Computed values

amorphous In-Ga-Zn oxide (In:Ga:Zn = 1:2:1), O atom (bonded to 1 Ga and 3 Zn; to 1 Ga and 2 Zn without the defect; 3.02 Å from the defect) at interstitial H (charge -1; as a hydroxyl; nearest metals Zn at 2.3 Å, Zn at 2.4 Å, Zn at 2.6 Å, Ga at 2.8 Å and Ga at 3.5 Å)
functional: LAK on r2SCAN geometries
remark: such values missed their lab check; a learned potential made the glass; metals trap two of the electrons, and in HSE06 such forms are almost never as stable as charge +1; includes a lasting rearrangement of the glass
quadrupole coupling C_Q of ¹⁷O: 2.69 MHz

CuAu-I ordered InGaAs2, S–H complex (S_{As}–H_{i}), mostly random alloy modeled as a (001) monolayer superlattice of In and Ga, 0 charge state, Cs point symmetry
functional: HSE06 at r2SCAN's lattice
bond length H-Ga (at the defect, 64-site cell, one k-point): 1.616 Å
bond length S-Ga (at the defect, 64-site cell, one k-point): 2.372 Å

orthorhombic Hf0.5Zr0.5O2(100) on amorphous SiO2, Hf atom (bonded to 6 O at 2.00 to 2.19 Å; 2.4 Å from the defect's centre; 3.4 Å into the orthorhombic Hf0.5Zr0.5O2 from the interface) at an O vacancy (charge +2; 4.5 Å into the orthorhombic Hf0.5Zr0.5O2 from the interface) in a stack
functional: r2SCAN ΔSCF on HSE06 geometries
remark: atoms' shifts narrowly missed their lab check; one small model of the interface; the alloy is an ordered stand-in; the frozen core made Hf's shifts 21% too large in test molecules
core-level Hf 4f binding-energy shift (relative to the mean line inside the orthorhombic Hf0.5Zr0.5O2 without the defect): 0.16 eV

α-niobium(IV) oxide [I41/a, No. 88], Na at an interstitial site
functional: r²SCAN
Bader charge of the Na atom (defect charge +1): 0.83 e